First-principles data

compound  symmetry  case  functional  remark  result  experiment
MoCu  #123  vanadium at the Mo position, 1-in-16 replacement  r2SCAN+rVV10  -  density of states within about 0.4 eV of the Fermi level 0.677 states/eV per atom  -
Ta2AlRh5  #42  dopants close together  MS-B86bl  -  density of states within about 0.4 eV of the Fermi level 0.387 states/eV per atom  -
NiGaO3  -  film with its surfaces parallel to the (001) planes, t_film ≈ 9 Å, surface ∥ parent {0001}_hex, Sc replacing the outermost Ga  r²SCAN  -  largest spin moment on one atom 1.586 μB  -
Na5HCl2F2  #12  -  OFR2  doubtful: it includes the strain energy of another functional's geometry  energy of mixing from Na5HF4 and Na5HCl4 in the C2/m structure 50.47 meV/atom  -
La2Bi2O4IBr3  I4mm  -  vdW-DF-C09  doubtful: it includes the strain energy of another functional's geometry  formation energy -2.3 eV per atom  -
TaNi6Ga  #187  V_Ni^{×} (site 2 of 2), 24-site supercell  HSE06  -  density of states within about 0.4 eV of the Fermi level 0.340 states/eV per atom  -
Al2SSe2  I41md  Sb substituting for S, 1 in 6  r²SCAN  -  substitution energy 2.6 eV  -
Nb2O2F3  #15  (001) face, 13.4 Å thick film  r²SCAN  -  mean distance to the nearest neighbour 1.972 Å; distance between the film's outermost nuclei 14.74 Å; shortest distance between two atoms 1.835 Å  -
Sr2Cu3O5  #65  Li_Cu (site 1 of 2), 1-in-12 replacement  PET-MAD-S 1.6 (machine-learned potential)  -  substitution energy -2.1 eV  -
Co2Pt2Cu3  C2/m  (001) surface, 11.9 Å film  GGA-PBEsol  -  surface energy 2.3 J/m²  -
Mg3Y3AuCu2  #189  (10-10) face, 12.8 Å thick film  HSE12  -  density of states within about 0.2 eV of the Fermi level 0.647 states/eV per atom  -
Ag2CuInS4  I-4  -  PET-OMAD-S (machine-learned potential)  -  shear modulus (Hill average) 10.46 GPa; Young's modulus (Hill average) 29.94 GPa; elastic constant C11 80.71 GPa; elastic constant C12 71.29 GPa; elastic constant C13 68.17 GPa; elastic constant C33 73.93 GPa  -
ordered CdS0.5Se0.5  #59  (001) face, 7.8 Å thick film  LDA  -  work function 5.1 eV  -
In2Al4PSb5  #1  In_Sb^{×} (site 3 of 5), 24-atom supercell, referenced to the pure elements  HSE06  doubtful: it includes the strain energy of another functional's geometry  formation energy 2.5 eV  -
LaBiO2Se  #11  (110) face, 10.3 Å thick film  HSE06  -  ionization energy 5.6 eV  -
Ca6InO8  #225  H_i^{×}, 30-site supercell  HSE06  -  density of states within about 0.4 eV of the Fermi level 0.278 states/eV per atom  -
bcc W  -  -  HSE06  -  density of states within about 0.4 eV of the Fermi level 0.351 states/eV per atom; shear modulus (Hill average) 151.8 GPa; Young's modulus (Hill average) 394.6 GPa; elastic constant C11 535.6 GPa; elastic constant C12 224.1 GPa; elastic constant C44 149.2 GPa  shear modulus = 157 GPa (polycrystal, 298 K, typical value, isotropic), Young's modulus = 390 GPa (fiber), C11 = 502 GPa (single crystal, 298 K), C12 = 204.5 GPa (single crystal, 300 K, adiabatic), C44 = 160 GPa (bcc)
Fr2NbBr6  #225  -  r²SCAN  -  formation energy -1.7 eV per atom  -
RuCuAl4  #139  Al_Ru^{×}, 24-site supercell  OFR2  -  density of states within about 0.4 eV of the Fermi level 0.388 states/eV per atom  -
NiAgAl2  #123  (110) face, 6.1 Å thick film  GGA-PBEsol  -  calculated band gap 0.0 eV  -
orthorhombic perovskite BiInO3  #33  (010) face, 11.3 Å thick film  HSE06  -  electron affinity 2.6 eV  -
SrMg5P4  #164  (11-20) face, 8.4 Å thick film  HSE06  -  surface energy 0.9 J/m²  -
CrCo5Al4  P4/mmm  (110) surface, 6.0 Å film  r²SCAN  -  density of states within about 0.2 eV of the Fermi level 0.581 states/eV per atom; spin polarisation near the Fermi level 11.11 %; largest spin moment on one atom 2.481 μB  -
VCl2I  #63  -  r2SCAN+rVV10  -  volume 28 Å³ per atom  -